Simulation summary

substitutional sulfur on the tungsten sublattice of an unsupported 2H-WS2 monolayer at 4% tensile biaxial strain | r²SCAN+rVV10 (remark: not checked against measurements) | formation energy when neutral (from α-S and bcc W) 5.08 eV | formation energy at q = 0 under tungsten-rich conditions 6.28 eV | formation energy at q = 0 under sulfur-rich conditions 2.69 eV
P on B's site in free-standing monolayer h-BN | rev-vdW-DF2 (remark: depends on the cell's size; not checked against measurements) | formation energy when neutral (from black P and α-B) 2.95 eV
substitutional NH2 on the Se site in a freestanding 2H-WSe2 monolayer | r²SCAN+rVV10 (remark: a lower bound, as the guest's own compounds aren't counted; not checked against measurements) | neutral formation energy, W-rich, with N from N2 gas and H from H2 gas 0.30 eV | neutral formation energy, Se-rich, with N from N2 gas and H from H2 gas 1.11 eV
P on Se's site in free-standing monolayer 1T-SnSe2 | rev-vdW-DF2 (remark: a lower bound, as the guest's own compounds aren't counted; not checked against measurements) | formation energy in the neutral charge state in the Sn-rich limit, with P referenced to black P 1.53 eV | formation energy in the neutral charge state in the Se-rich limit, with P referenced to black P 1.94 eV
through-layer Se divacancy on neighbouring sites of the two faces of free-standing single-layer 1T-PtSe2 | hybrid DFT (HSE06) (remark: depends on the cell's size; a hybrid suits the metal reservoir poorly; not checked against measurements) | neutral-state formation energy with the Se chemical potential set to elemental solid Se 4.62 eV | formation energy at q = 0 under platinum-rich conditions 3.06 eV | formation energy at q = 0 under selenium-rich conditions 4.62 eV
(Fe_MoV_S) pair in suspended monolayer 2H-MoS2 | rev-vdW-DF2 (remark: a lower bound, as the guest's own compounds aren't counted; not checked against measurements) | neutral dopant formation energy in Mo-rich conditions with bcc Fe as the dopant reference 3.07 eV | neutral dopant formation energy in S-rich conditions with bcc Fe as the dopant reference 1.73 eV
Nb on Mo's site in free-standing monolayer 2H-MoTe2 | r²SCAN+rVV10 (remark: a lower bound, as the guest's own compounds aren't counted; not checked against measurements) | neutral dopant formation energy in Mo-rich conditions with bcc Nb as the dopant reference -0.55 eV | neutral dopant formation energy in Te-rich conditions with bcc Nb as the dopant reference -1.21 eV
In substitutional at the Se site of freestanding single-layer 2H-MoSe2 | r²SCAN+rVV10 (remark: a lower bound, as the guest's own compounds aren't counted; not checked against measurements) | neutral defect formation energy under Mo-rich conditions, with μ_In referenced to solid In 1.90 eV | neutral defect formation energy under Se-rich conditions, with μ_In referenced to solid In 2.93 eV
niobium atom replacing hafnium in a free-standing 1T-HfSe2 monolayer | hybrid DFT (HSE06) (remark: a lower bound, as the guest's own compounds aren't counted; not checked against measurements) | neutral dopant formation energy in Hf-rich conditions with bcc Nb as the dopant reference 2.22 eV | neutral dopant formation energy in Se-rich conditions with bcc Nb as the dopant reference -2.43 eV
niobium atom replacing zirconium in a free-standing 1T-ZrS2 monolayer | r²SCAN+rVV10 (remark: not checked against measurements) | formation energy when neutral (from bcc Nb and hcp Zr) 2.40 eV
chlorine atom replacing selenium in a free-standing InSe monolayer | r²SCAN+rVV10 (remark: depends on the cell's size; a lower bound, as the guest's own compounds aren't counted; not checked against measurements) | neutral defect formation energy (In-rich, Cl from Cl2 gas) -0.67 eV | neutral defect formation energy (Se-rich, Cl from Cl2 gas) 0.53 eV
bromine atom replacing selenium in a free-standing GaSe monolayer | r²SCAN+rVV10 (remark: a lower bound, as the guest's own compounds aren't counted; not checked against measurements) | neutral defect formation energy under Ga-rich conditions, with μ_Br referenced to solid Br 0.19 eV | neutral defect formation energy under Se-rich conditions, with μ_Br referenced to solid Br 1.45 eV